Calculated properties

Within HSE06 + SOC, holes in Ag2CdSnS4 (space group Pmn21) is found to have a highest power factor over relaxation time (with a coefficient of at least 100 microvolt per K, 300 K) of 4.9 ×10¹⁰ W/(m K² s).

Within r²SCAN + SOC, electrons in lithium chromate (space group R-3) (remark: The electrons are so heavy that they may hop rather than move in bands, which the calculation assumes) is found to have a highest power factor over relaxation time (300 K) of 3.3 ×10¹⁰ W/(m K² s), a highest power factor over relaxation time (600 K) of 3.1 ×10¹⁰ W/(m K² s) and a highest power factor over relaxation time (900 K) of 2.7 ×10¹⁰ W/(m K² s).

Within r²SCAN + SOC, electrons in C2H6BaN8O4 (space group C2/c) is found to have a highest power factor over relaxation time (300 K) of 9.4 ×10¹⁰ W/(m K² s), a highest power factor over relaxation time (600 K) of 12 ×10¹⁰ W/(m K² s) and a highest power factor over relaxation time (900 K) of 12 ×10¹⁰ W/(m K² s).

Within r²SCAN + SOC, electrons in Ca4YO(BO3)3 (space group Cm) is found to have a highest power factor over relaxation time (with a coefficient of at least 100 microvolt per K, 300 K) of 3.6 ×10¹⁰ W/(m K² s).